Computed values

Compound, System, Method, Remark, Result
Rh(100) with adsorbed HCO, -, rev-vdW-DF2, this method missed its lab check, E_f [CH4(g)/H2O(g)/H2(g) reference] 0.76 eV
an interstitial N2 molecule in amorphous In-Ga-Zn oxide (In:Ga:Zn = 2:1:1), "at a site beside a void where it rests at charge 0 as an N2 molecule, with N bonded to In at 2.51 Å, and N bonded to Zn at 2.38 Å, In at 2.62 Å, Fermi level at the conduction band minimum, against N2 gas", HISS, a learned potential made the glass; not checked against measurements; without dispersion; one site in one model, formation energy in charge state 0 1.57 eV
CH2CHCH2 adsorbed on Si-terminated MnP-structured RhSi(011) (b < a < c) precovered with 10.1 Si nm⁻², 1.58 nm² cell, optB88-vdW//rev-vdW-DF2, the same calculation in rev-vdW-DF2 missed its lab check on clean surfaces; the surface itself rearranges; an adsorbed state may be short-lived; the search may have missed a lower arrangement of the layer, "ΔE_form (ref. CH4(g) and H2(g)) 1.91 eV; change in adsorbate binding energy from the clean surface (positive = weakened, negative = strengthened) -0.20 eV"
Al/Ru-terminated RuAl(110) with adsorbed CH3CH2CH2CH, -, r²SCAN+rVV10//rev-vdW-DF2, "the same calculation in rev-vdW-DF2 missed its lab check; some starts fell apart, so it may be short-lived; the slab's lower magnetic state isn't used", ΔE_form (ref. CH4(g) and H2(g)) 2.34 eV
H_O in a-InWO (In:W = 5:1), "mean over 3 sites with 2 In around the site, Fermi level at the conduction band minimum, against ½O2 and ½H2", DFT-HSE06, "a learned potential made the glass; not checked against measurements; single trapped electrons weren't searched, and may be lower in hybrids; some of its traps are shallow in r2SCAN, and may ionise in a larger cell", formation energy in charge state -1 4.30 eV
oxygen interstitial close to the amorphous Al2O3/amorphous SiO2 interface, "5.5 Å into the amorphous SiO2 from interface 1, bonded to 2 Si at charge +1, bonded to 2 Si at charge -2, Fermi level at the VBM of amorphous Al2O3, against O2 molecules", DFT-r2SCAN, one site in one model; includes a wider rearrangement of the stack; the defect moves or rebonds away from this site; not converged with the cell's size; its depth differs with its charge; not checked against measurements, defect formation energy in charge state -2 2.11 eV
interstitial O near the interface of Hf0.5Zr0.5O2/SiO2 on Si(001), "0.7 Å into the amorphous SiO2 from interface 2, the first interface of SiO2 with Hf0.5Zr0.5O2, bonded to 1 Hf + 2 Zr at charge 0, bonded to 1 Hf + 2 Si at charge -2, Fermi level at the VBM of Si, against O2 molecules", DFT-HSE06, one site in one model; the defect moves or rebonds away from this site; not checked against measurements, defect formation energy in charge state 0 1.29 eV
CH3CH(CH3)N on η2-CuAl(001) with mixed Al/Cu termination (cell axes ordered b < c < a), -, rev-vdW-DF2, this method missed its lab check, E_f [CH4(g)/NH3(g)/H2(g) reference] 1.57 eV
an As vacancy near the interface of HfO2 on GaAs(110), "7.1 Å into the GaAs from interface 1, the upper (110) face of GaAs against HfO2, at a site bonded to 4 Ga, Fermi level at the VBM of GaAs, against grey As", DFT-HSE06, one site in one model; the defect moves or rebonds away from this site; not checked against measurements, defect formation energy in charge state -2 5.51 eV; defect formation energy in charge state -3 6.22 eV
Ga-site vacancy close to the interface of SiO2 on the polar Al0.25Ga0.75N faces, "3.9 Å into the Al0.25Ga0.75N from interface 2, the N face, (000-1), of Al0.25Ga0.75N against SiO2, at a site bonded to 4 N, Fermi level at the VBM of Al0.25Ga0.75N, against α-Ga", DFT-HSE06, one site in one model; a hybrid's energy for a metal is a doubtful reference; not checked against measurements, defect formation energy in charge state 0 7.81 eV; defect formation energy in charge state -1 9.28 eV
adsorbed SiHCl2 on iPr-amd-precovered (1.3 nm⁻²) Ni/Si-terminated NiSi(111), "1.54 nm² cell, iPr-amd: N,N'-diisopropylacetamidinate", r²SCAN+rVV10//rev-vdW-DF2, the same calculation in rev-vdW-DF2 missed its lab check on clean surfaces, E_f [HCl(g)/SiH4(g)/H2(g) reference] -2.80 eV
N on O's site near the interface of amorphous HfO2 on amorphous InGa3Zn2O8, "1.9 Å into the amorphous HfO2 from interface 1, at a site bonded to 3 Hf + 1 Zn, Fermi level at the VBM of amorphous InGa3Zn2O8, against N2 molecules and O2 molecules", HISS, one site in one model; includes a wider rearrangement of the stack; not converged with the cell's size; not checked against measurements, defect formation energy in charge state +5 -10.75 eV; defect formation energy in charge state +4 -8.44 eV; defect formation energy in charge state +3 -4.79 eV
In substituting for P near the interface between Al2O3 and In-terminated InP(001), "1.1 Å into the InP from interface 2, the lower cation-terminated (001) face of InP against Al2O3, at a site bonded to 4 In, Fermi level at the VBM of InP, against tetragonal In and black P", DFT-r2SCAN, one site in one model; includes a wider rearrangement of the stack; not checked against measurements, defect formation energy in charge state +4 0.15 eV; defect formation energy in charge state +3 0.36 eV; defect formation energy in charge state +2 0.27 eV; defect formation energy in charge state +1 0.98 eV; defect formation energy in charge state 0 1.54 eV; defect formation energy in charge state -2 3.91 eV
SiH2CH3* on Si-terminated C54-TiSi2(111) with 3.7 preadsorbed N(CH3)2* per nm², 1.36 nm² cell, r²SCAN+rVV10//rev-vdW-DF2, the same calculation in rev-vdW-DF2 missed its lab check on clean surfaces, "E_f [CH4(g)/SiH4(g)/H2(g) reference] 0.22 eV; change in adsorbate binding energy from the clean surface (positive = weakened, negative = strengthened) 0.52 eV"
H_ad on the Si-terminated Mo3Si(110) slab already carrying 5.9 I adatoms per nm², 1.35 nm² cell, rev-vdW-DF2, this method missed its lab check on clean surfaces, "ΔE_form, H2(g) reference -0.05 eV; change in adsorbate binding energy from the clean surface (positive = weakened, negative = strengthened) 0.04 eV"
As-vacancy defect near the interface between Al2O3 and In0.5Ga0.5As(110), "7.1 Å into the In0.5Ga0.5As from interface 1, the upper (110) face of In0.5Ga0.5As against Al2O3, at a site bonded to 2 Ga + 2 In, Fermi level at the VBM of In0.5Ga0.5As, against grey As", DFT-HSE06, one site in one model; not checked against measurements, defect formation energy in charge state +1 2.15 eV; defect formation energy in charge state 0 2.89 eV; defect formation energy in charge state -1 3.34 eV
V_O near the SiO2/4H-SiC(1-100) interface, "2.0 Å into the amorphous SiO2 from interface 1, at a site bonded to 2 Si, Fermi level at the VBM of 4H-SiC, against O2 molecules", DFT-r2SCAN, one site in one model; not checked against measurements, defect formation energy in charge state +2 6.94 eV
"COH adsorbate on D0₂₃-type ZrAl3(110), Al termination", -, rev-vdW-DF2, this method missed its lab check, E_f [CH4(g)/H2O(g)/H2(g) reference] 2.32 eV
HCOO adsorbed on CO-precovered Ir(211) with 9.1 CO per nm², 1.09 nm² cell, r²SCAN+rVV10//rev-vdW-DF2, the same calculation in rev-vdW-DF2 missed its lab check on clean surfaces, "E_f [H2O(g)/CH4(g)/H2(g) reference] 1.27 eV; change in adsorbate binding energy from the clean surface (positive = weakened, negative = strengthened) 0.81 eV"
Al(dmap) adsorbed on Al/Ni-terminated NiAl(110) precovered with 3.2 Al(CH3) per nm², "0.94 nm² cell, dmap: 1-dimethylamino-2-propoxide", rev-vdW-DF2, this method missed its lab check on clean surfaces, "ΔE_form, energy zero set by solid Al and CH4, H2O, NH3 and H2 gases 1.83 eV; change in adsorbate binding energy from the clean surface (positive = weakened, negative = strengthened) -0.10 eV"
C2H5 on Ru(0001) with 1.3 cod nm⁻² preadsorbed, "1.59 nm² cell, cod: 1,5-cyclooctadiene", optB88-vdW//rev-vdW-DF2, the same calculation in rev-vdW-DF2 missed its lab check on clean surfaces, ΔE_form (ref. CH4(g) and H2(g)) 0.96 eV
hydrogen interstitial close to the amorphous La2O3/amorphous SiO2 interface, "5.5 Å into the amorphous La2O3 from interface 1, bonded to 1 La + 1 O at charge +2, bonded to 4 La at charge -1, Fermi level at the VBM of amorphous La2O3, against H2 molecules", DFT-r2SCAN, "one site in one model; the H stays a proton, with its electrons on the stack's own atoms; not checked against measurements", defect formation energy in charge state 0 1.05 eV
near-interface interstitial O atom in the HfO2-on-GaN(0001) stack, "4.4 Å into the amorphous HfO2 from interface 2, the N face, (000-1), of GaN against HfO2, bonded to 3 Hf + 1 O at charge 0, bonded to 4 Hf at charge -2, Fermi level at the VBM of GaN, against O2 molecules", DFT-r2SCAN, one site in one model; not converged with the cell's size; not checked against measurements, defect formation energy in charge state -1 1.08 eV; defect formation energy in charge state -2 1.16 eV
silicon vacancy near the interface between SiO2 and Si0.75Ge0.25(110) strained to the Si lattice, "2.9 Å into the Si0.75Ge0.25 from interface 1, at a site bonded to 2 Ge + 2 Si, Fermi level at the VBM of Si0.75Ge0.25, against Si", DFT-r2SCAN, one site in one model; includes a wider rearrangement of the stack; its rebonding leaves an atom further out short of a bond; not converged with the cell's size; not checked against measurements, defect formation energy in charge state +1 3.18 eV; defect formation energy in charge state 0 2.84 eV